First-principles data

HSE06-D3(BJ)//r2SCAN+rVV10 run on amorphous HfO2 with 6.7 OH per 100 Å² of surface, (cyclopentadienyl)tris(dimethylamido)hafnium adsorbed on a full inhibitor layer of 1,2,4-triazole (bound by triazole + OH* → C2H2N3* + H2O; 4.2 per nm²), less one molecule per cell,, lateral cell area: 1.19 nm² (remark: not checked against measurements; one patch of a glass that a learned potential made) finished: ΔE_ads for the molecularly adsorbed state (negative = stable) = -1.13 eV
optB88-vdW//r2SCAN+rVV10 run on TiN(111), with a full layer of O in the places of the next N, and H on one O in three, carrying the product of O-H* + MoCp2H2 → O-MoH(C5H5)2* + H2, H2 adsorbed, lateral cell area: 0.93 nm² (remark: not checked against measurements; the precursor's own reaction is doubtful; the reference surface relaxed to a lower form) finished: ΔE_ads for the molecularly adsorbed state (negative = stable) = -0.14 eV
r2SCAN+rVV10 run on H-covered Ru(0001) (1 ML, fcc sites), MoOCl4 adsorbed, lateral cell area: 1.01 nm² (remark: not checked against measurements; crowded by its periodic images; the adsorbed molecule is an ion) finished: ΔE_ads for the molecularly adsorbed state (negative = stable) = -1.02 eV
optB88-vdW//r2SCAN+rVV10 run on clean W(110) surface, tetrakis(dimethylamido)hafnium adsorbed on a full inhibitor layer of pinacolborane (bound by HBpin → BC6H12O2* + ½ H2; 2.7 per nm²), lateral cell area: 1.48 nm² (remark: not checked against measurements) finished: ΔE_ads for the molecularly adsorbed state (negative = stable) = -0.97 eV
rev-vdW-DF2//r2SCAN+rVV10 run on amorphous SiO2 with 4.1 OH per 100 Å² of surface, bis(N,N'-diisopropylacetamidinato)cobalt adsorbed, lateral cell area: 1.45 nm² (remark: not checked against measurements; one patch of a glass that a learned potential made; the slab has a lower form) finished: ΔE_ads for the molecularly adsorbed state (negative = stable) = -1.35 eV